Formula  Method  Remark  Reaction energy relative to isolated adsorbed species, without coadsorbate interactions [eV]
elementary step NH2N* + * → NHN* + H* on Ru(0001)  optB88-vdW//rev-vdW-DF2  not checked against measurements  0.03